DFT results

Formula; Symmetry; System; Theory; Remark; Result
amorphous InGaO_x (In/Ga = 2/1); -; "In atom (bonded to 5 O and 1 H; to 6 O without the defect; 2.06 Å from the defect) at an O vacancy holding two H (charge 0; as two H on metals; the missing O was bonded to 1 In and 2 Ga; nearest metals Ga at 1.9 Å, Ga at 2.0 Å, In at 2.5 Å, In at 3.1 Å and In at 3.3 Å)"; LAK on r2SCAN geometries; "such values missed their lab check, which had only other elements; a learned potential made the glass"; C_Q(¹¹⁵In) 100 MHz
β-Si3N4(0001) with 6.0 F and 6.0 NH per nm²; -; "surface F atom (bonded to Si, and to Al of the adsorbate; level with the adsorbate-free surface's top heavy atom) beside intact adsorbed AlCl3, coverage 0.67 per nm²"; r2SCAN+rVV10; -; "internuclear distance of the fluorine-silicon bond 1.67 angstrom; F–Al(ads) bond length 1.88 angstrom"
amorphous InGaO_x (In/Ga = 3/1); -; "O atom (neighbours Ga at 1.92 Å (which has 4 O), In at 2.21 Å (5 O), In at 2.32 Å (5 O), In at 2.48 Å (6 O); 3.15 Å from the defect) at an O vacancy holding one H (charge +1; as H on metal; the missing O was bonded to 2 In and 2 Ga; nearest metals Ga at 1.9 Å, In at 2.3 Å, Ga at 2.4 Å, In at 2.5 Å and Ga at 3.4 Å)"; r²SCAN; "not checked against measurements; a learned potential made the glass; the structure isn't a minimum in HSE06; includes a lasting rearrangement of the glass; without the cell's charged background, about 0.2 eV higher per unit of positive charge; with the core hole its sign may differ"; "initial-state chemical shift of the O 1s binding energy from its mean in the defect-free film 1.09 eV; initial-state chemical shift of the O 1s XPS binding energy from the same atom's defect-free value 1.04 eV"
atomic H adsorbed on Si-terminated C54-TiSi2(111) precovered with 13.9 H per nm²; -; 1.36 nm² cell; rev-vdW-DF2; "the surface itself rearranges; may include a further rebuilding of the surface"; "Bader charge on the adsorbate (net) -0.63 e; ΔWF on adsorption -0.05 eV; highest-frequency harmonic mode of the adsorbate 1498 cm⁻¹"
Zn diffusion along the coincidence interface of Cu(111) with O-terminated α-quartz SiO2(0001); -; matched at 4:1 surface cells, rotated by 0°, SiO2 strained by 2.8% and 2.8%; PBEsol; "the same calculation in r2SCAN missed its lab check; an idealized interface"; ΔE for moving the solute from its most stable bulk Cu site to the segregation site (negative = downhill) -0.52 eV
MoO₂Br₂* on Si-terminated tetragonal MoSi₂(112) with Mo* preadsorbed at 19.4 nm⁻²; -; surface cell area 1.24 nm²; RPBE//rev-vdW-DF2; "the same calculation in rev-vdW-DF2 missed its lab check on clean surfaces; the surface itself rearranges; an adsorbed state may be short-lived; it may split as it lands"; adsorption energy, with more negative values meaning stronger binding -5.55 eV
rock salt AlN with Li on 4.17% of the cation sites and P on 4.17% of the cation sites; -; stress-free, one quasi-random Al44Li2P2N48 cell; r2SCAN+rVV10; -; "average AIM (Bader) charge of Al 2.54 e; average AIM (Bader) charge of P 3.11 e; average AIM (Bader) charge of Li 0.88 e; average AIM (Bader) charge of N -2.50 e"
bixbyite In2O3; Ia-3; Zn on In's site, on the In site with 6 O neighbours at a mean 2.19 Å, net spin 2 μB at charge +1 and 1 μB at charge 0; HSE06; the same atoms are lower as another defect; "E(1+/0) - E_VBM 0.53 eV; donor ionization energy (1+/0) 2.08 eV"
aqueous-phase Si-C oxidation of SiF₃-CH₂SiH₃ (cluster model of either SiC or SiCO) by HO₂⁻; -; multistep oxidation in 1 M etchant with 3 extra explicit solvent waters; ωB97M-V/SMD//B3LYP-D4; "this method missed its lab check; probably too high, as this functional overestimates saddles with a long O-O bond"; Gibbs energy of the third transition state relative to the separated reactants (C-O forms, Si-C breaks, O-O breaks and H transfer, 25 °C) 81.7 kJ/mol
Ta segregated at the Σ7 (321)[-111] symmetric tilt grain boundary in fcc Ir; -; solute concentration at the boundary of 1 atom/0.83 nm²; r²SCAN; not checked against measurements; ΔE_seg,FS from substitutional bulk Ir, solute in as-cleaved position, negative if bound 0.10 eV
polar orthorhombic hafnium dioxide; Pca2₁, no. 29; substitutional tantalum on the hafnium site adjacent to substitutional lanthanum on the hafnium site, charge +1, spin 1/2, about C1 symmetry, nucleus: La with 8 O at 2.29 to 2.91 Å, part of the defect, 2.31 Å from the atom with the most spin; DD-PBE0 on HSE06 geometries; "a lower, rearranged state exists; the electron may be partly the host's own; the isotropic part lacks core polarization"; "¹³⁹La isotropic hyperfine coupling constant 125 MHz; anisotropic ¹³⁹La hyperfine coupling constant b (A∥ = a + 2b) 47.3 MHz"
hexagonal boron nitride; -; boron-on-nitrogen antisite, overall spin moment 0 μB when the defect charge is 0, 1 μB when it is -1; DD-r2SCAN; -; "acceptor ionization energy (0/1-) 3.94 eV; E_CBM - E(0/1-) 2.80 eV"
α-In₂Se₃-like monolayer Ga₂S₃; -; at -4% biaxial strain, in a form with both metals fourfold, on the polar form's lattice; r²SCAN; not checked against measurements; relative energy with respect to the polar structure 142.15 meV per 5-atom cell
monoclinic ZrO₂, space group P21/c, with Mg on 6.25% and Mo on 6.25% of cation sites; -; zero external stress, random alloy modelled by one Zr₂₈Mg₂Mo₂O₆₄ SQS; HSE06 on r2SCAN+rVV10 geometries; not checked against measurements; "HOMO energy relative to the polar Pca2_1 phase, anion-aligned -0.01 eV; lowest unoccupied level relative to that of the polar Pca21 phase, aligned at the anions -0.10 eV"
amorphous GaZnO_x (Ga/Zn = 1/1); -; O atom (neighbours Ga at 1.83 Å (which has 4 O), Ga at 1.86 Å (4 O), Zn at 1.94 Å (4 O)), quenched sample no. 4, free of defects, convolved with a 1 eV broadening function, energies calibrated on the observed peak of ZnO; r2SCAN with half a core hole; "not checked against measurements; a learned potential made the glass"; O K-edge peak absorption cross section (single peak) 1.23 Mb
cubic ordered AlSb₀.₁₂₅As₀.₈₇₅; F-43m, no. 216; substitutional bromine on the antimony site, ordered phase of the alloy; r²SCAN; -; "d_min(Br–Al), q = 0 2.62 angstrom; distance of the Br atom from the lattice site, charge 0 0.11 angstrom"